Computed values

[r2SCAN molecular dynamics] clean TiN(100) after replacing N with 3 F at 8.4 nm⁻², recoil ejection of F from the surface, F knocked outward at 0° to the surface normal, no atom higher, 1 F-Ti bond to the substrate, 0.71 nm² supercell at 0 K (remark: not checked against measurements; the fragment may still share charge with the slab where its flight was stopped): outward kinetic energy of escaped fluorine (estimated, 7.522 eV recoil) = 0.17 eV
[r2SCAN molecular dynamics] H-passivated Si(110) (one H per top-layer Si) after substitution of F for H at 9.6 nm⁻², recoil ejection of F from the surface, F recoil perpendicular to and away from the surface, site 0.05 Å below the outermost atom, 1 F–Si surface bond, cell area 1.25 nm², 0 K (remark: not checked against measurements): outward kinetic energy of escaped fluorine (estimated, 7.238 eV recoil) = 0.12 eV, outward kinetic energy of escaped fluorine (estimated, 8.197 eV recoil) = 1.45 eV